First-principles data

Compound & Space group & Theory & Bulk modulus [GPa] \\
\hline
Al3 Mg9 Sr1 & C2/m, no. 12 & r2SCAN & 44 \\